DFT results

With r2SCAN, we obtain for AlFe₄Ti₃ (P4/mmm) a mean Bader charge (Ti) of 1.29 e, a mean Bader charge (Fe) of -1.39 e and a mean Bader charge (Al) of 1.71 e.